Calculated properties

Compound; Symmetry; Functional; Remark; Highest zone-center phonon [cm-1]
Na2ZrSO6; #148; GGA-PBEsol; without LO-TO splitting; 894